- rock-salt LiI: HSEsol TO phonon frequency at Γ 143 cm^-1 [observed: zone-centre TO phonon 141.6 cm⁻¹ (300 K)]